DFT results

Calculations on sulvanite-type NbCu3S4 (on the r2SCAN structure) with HSE06 hybrid DFT yield a computed band gap of 2.6 eV.

With G0W0@HSE06, we obtain for triclinic Ba2B10O17 [P-1] (on the r2SCAN structure) a computed band gap of 9.5 eV.